Calculated properties

vdW-DF-cx predicts that Sc₃As₂S (space group C2/c) has an electronic DOS in a window of about ±0.4 eV centered on the Fermi energy of 0.331 states/eV per atom.

HSE06 predicts that molybdenum replacing silicon (Mo(Si)) in tantalum disilicide (space group P3₂12) (1 in 18) has an electronic DOS in a window of about ±0.4 eV centered on the Fermi energy of 0.277 states/eV per atom.

HSE06 predicts that orthorhombic NiGe (space group Pnma) has an electronic DOS in a window of about ±0.4 eV centered on the Fermi energy of 0.226 states/eV per atom.

r2SCAN+SOC predicts that ordered Ge₀.₅Si₀.₅NbSb (space group P4̄m2) has an electronic DOS in a window of about ±0.4 eV centered on the Fermi energy of 0.215 states/eV per atom.

SCAN+rVV10 gives TiIrRhIn (space group I4̄m2) an electronic DOS in a window of about ±0.4 eV centered on the Fermi energy of 0.294 states/eV per atom.

LDA predicts that gold replacing silver (Au(Ag)) in AgCu₇ (space group Fmmm) (1 in 4) has an electronic DOS in a window of about ±0.4 eV centered on the Fermi energy of 0.289 states/eV per atom.

r2SCAN+D3(BJ) gives Mo₂WVSe₅Te₃ (space group Pm) an electronic DOS in a window of about ±0.4 eV centered on the Fermi energy of 0.389 states/eV per atom and an E_mix (ref. Mo₃VSe₅Te₃ and W₃VSe₅Te₃, both Pm) of -3.591 meV atom⁻¹.

r²SCAN gives platinum replacing silver (Pt(Ag)) in Pd₅Au₄Ag₂ (space group P1̄) (1 in 6) an electronic DOS in a window of about ±0.4 eV centered on the Fermi energy of 0.729 states/eV per atom.